First-principles data

O1 Sc1 (R-3m) | rev-vdW-DF2 (remark: doubtful: it includes the strain energy of another functional's geometry) | formation energy -3.09 eV/atom